DFT results

Formula, Theory, Remark, Result
silver(111) deposited on barium tungstate (101) (scheelite type), r²SCAN+rVV10 with HSE06 band edges, -, n-SBH 2.91 eV
iridium(111) deposited on YLF(112) (scheelite type), r²SCAN+rVV10 with HSE06 band edges, -, n-SBH 4.87 eV
ScIr2 on 4H-SiC(000-1), r²SCAN with HSE06 band edges, this method failed its lab check, n-SBH 1.15 eV; p-SBH 1.98 eV
A15 trichromium silicide (100) on orthorhombic Sr₃GeO(010), r²SCAN+rVV10 with HSE06 band edges, this method failed a lab check: a barrier's change between two metals on one substrate, n-SBH 0.73 eV; p-SBH -0.07 eV
L12 CuAu₃(100) on tetragonal barium tungstate (001), r²SCAN+rVV10 with HSE06 band edges, this method failed a lab check: a barrier's change between two metals on one substrate, n-SBH 2.03 eV; p-SBH 4.18 eV
ScCu₂Ga/c-BN(001) Schottky contact, r²SCAN with HSE06 band edges, this method failed its lab check, n-SBH 3.15 eV; p-SBH 2.63 eV
chromium/N-terminated diamond(100) Schottky contact, r²SCAN with HSE06 band edges, this method failed its lab check, n-SBH 3.51 eV; p-SBH 1.79 eV
cubic titanium nitride (100) on monoclinic zirconium triselenide (001), r²SCAN+rVV10 with HSE06 band edges, this method failed a lab check: a barrier's change between two metals on one substrate, n-SBH 0.31 eV; p-SBH 0.63 eV
D03 triiron aluminide (111) on vacancy-ordered double perovskite cesium zirconium chloride (111), r²SCAN+rVV10 with HSE06 band edges, this method failed a lab check: a barrier's change between two metals on one substrate, n-SBH 0.58 eV; p-SBH 4.34 eV
monolayer PtS2 on RuO2(110), r²SCAN+rVV10 with HSE06 band edges, "this method failed a lab check: a barrier's change between two contacts, against spectra", n-SBH 1.316 eV; p-SBH 1.335 eV
tantalum trialuminide/AlGaN₂(101̄0) Schottky contact, r²SCAN with HSE06 band edges, this method failed its lab check, n-SBH 1.22 eV; p-SBH 2.96 eV
"PtSi on Si(111), with segregated Sr", r²SCAN with HSE06 band edges, this method failed its lab check, n-SBH 0.53 eV; p-SBH 0.58 eV
Pmmn Ag3Sn(100) on Cmce FeSi2(110), r²SCAN+rVV10 with HSE06 band edges, this method failed a lab check: a barrier's change between two metals on one substrate, n-SBH 1.06 eV; p-SBH 0.56 eV
LaGa2 on GaP(001), r²SCAN with HSE06 band edges, this method failed its lab check, n-SBH 1.18 eV; p-SBH 1.05 eV
PdCu₃/O-terminated diamond(100) Schottky contact, r²SCAN with HSE06 band edges, this method failed its lab check, n-SBH 3.29 eV; p-SBH 2.00 eV
samarium/aluminum antimonide (110) Schottky contact, r²SCAN with HSE06 band edges, this method failed a lab check: a barrier's change between two contacts on one III–V crystal; this method failed a lab check: a barrier's change between two nitrides or other such compounds on Si or Ge; 4f levels left out, n-SBH 1.00 eV; p-SBH 0.57 eV
cubic erbium antimonide (100) on tetragonal germanium dioxide (100), r²SCAN+rVV10 with HSE06 band edges, this method failed a lab check: a barrier's change between two metals on one substrate; 4f levels left out, n-SBH 0.06 eV; p-SBH 3.69 eV
CsCl-type TbZn(100) on monoclinic alumina(100), r²SCAN+rVV10 with HSE06 band edges, this method failed a lab check: a barrier's change between two metals on one substrate; 4f levels left out, n-SBH 1.12 eV; p-SBH 5.52 eV
amorphous La2Ti2O7 on GaN, r²SCAN with hybrid band edges, a learned potential made the glass; this method failed a lab check: barrier for electrons, conduction-band offset ΔEc (insulator minus the semiconductor) 1.283 eV
body-centered tetragonal indium(101) on tetragonal dysprosium oxytelluride (101), r²SCAN+rVV10 with HSE06 band edges, this method failed a lab check: a barrier's change between two metals on one substrate; 4f levels left out, n-SBH 0.79 eV; p-SBH 0.88 eV
copper dialuminide/aluminum nitride (0001) Schottky contact, r²SCAN with HSE06 band edges, this method failed its lab check, n-SBH 2.46 eV; p-SBH 3.15 eV
I4/mmm HfH2(101) on P-1 CaGe2O5(100), r²SCAN+rVV10 with HSE06 band edges, this method failed a lab check: a barrier's change between two metals on one substrate, n-SBH 0.51 eV; p-SBH 4.16 eV
PtSn₂/gallium nitride (101̄0) Schottky contact, r²SCAN with HSE06 band edges, this method failed its lab check, n-SBH 1.11 eV; p-SBH 2.04 eV
Ta₀.₈Y₀.₂O₂.₃ on top of gallium nitride, r²SCAN with hybrid band edges, a learned potential made the glass; this method failed a lab check: barrier for electrons, conduction-band offset ΔEc (insulator minus the semiconductor) 1.321 eV
rhombohedral trinickel diselenide (011̄2) on pyrochlore gadolinium titanate (110), r²SCAN+rVV10 with HSE06 band edges, this method failed a lab check: a barrier's change between two metals on one substrate; 4f levels left out, n-SBH 1.64 eV; p-SBH 2.85 eV
Fd-3m Fe3O4(111) on Pmn21 Cu2MgSiS4(110), r²SCAN+rVV10 with HSE06 band edges, this method failed a lab check: a barrier's change between two metals on one substrate, n-SBH 2.33 eV; p-SBH 0.78 eV
amorphous Ga0.7Zr0.3O1.41N0.16 on GaN, r²SCAN with hybrid band edges, a learned potential made the glass; this method failed a lab check: barrier for electrons, conduction-band offset ΔEc (insulator minus the semiconductor) 0.926 eV
tantalum diboride/germanium(100) Schottky contact, r²SCAN with HSE06 band edges, this method failed its lab check, n-SBH 0.60 eV; p-SBH 0.05 eV
cubic Ni₃Ge(110) on cubic ErNiSb(110), r²SCAN+rVV10 with HSE06 band edges, this method failed a lab check: a barrier's change between two metals on one substrate; 4f levels left out, n-SBH 0.28 eV; p-SBH 0.12 eV
cubic LaRh₂(110) on hexagonal aluminum nitride (112̄0), r²SCAN+rVV10 with HSE06 band edges, this method failed a lab check: a barrier's change between two metals on one substrate, n-SBH 2.85 eV; p-SBH 2.79 eV
hexagonal NbAu₂(101̄0) on cubic calcium telluride (100), r²SCAN+rVV10 with HSE06 band edges, this method failed a lab check: a barrier's change between two metals on one substrate, n-SBH 0.30 eV; p-SBH 1.72 eV
Ge₀.₆Sc₀.₄O₁.₈ on top of gallium nitride, r²SCAN with hybrid band edges, a learned potential made the glass; this method failed a lab check: barrier for electrons, conduction-band offset ΔEc (insulator minus the semiconductor) 1.558 eV